DFT results

cubic NbRuAs (F$\bar{4}$3m, cubic), on the lattice of NbRuSb by DFT-r2SCAN => static k value 41.8
2H-AuAlO$_{2}$ by PET-OMAD-S (machine-learned potential) (remark: without LO-TO splitting) => ω$_{max}$(Γ) 728 cm-1
cubic ordered Mg$_{0.75}$Hg$_{0.25}$Se (P$\bar{4}$3m, cubic), +2.4% biaxial strain in the (111) plane, other dimensions held by PET-MAD-S 1.6 (machine-learned potential) => strain energy 10.31 meV atom⁻¹, half-trace of the in-plane stress tensor (compression negative) 2.420 GPa
tetragonal Pd$_{5}$Cd (P4/mmm, tetragonal) by DFT-PBEsol => bulk modulus B 179 GPa
Ir2CuZn (P4mm) by vdW-DF2 => Debye temperature from elastic wave velocities 277.0 K
monoclinic ordered Zr$_{0.5}$Ti$_{0.5}$Te$_{2}$Br$_{2}$ (C2, monoclinic) by MACE-MPA-0+D3(BJ) (machine-learned potential) => wavenumber of the lowest-lying optical phonon at the Brillouin zone centre (negative if imaginary) 35.64 cm-1
Ag3AuSe2 (R32), +1% uniaxial strain along [11-20] by DFT-PBEsol => density of states within about 0.2 eV of the Fermi energy 0.065 states/eV per atom, strain energy 0.156 meV atom⁻¹, uniaxial normal stress (compression negative) 0.240 GPa
monoclinic InMoO$_{4}$F (C2/m, monoclinic), +3% uniaxial strain along [001], other dimensions held by optB86b-vdW => theoretical band gap 3.92 eV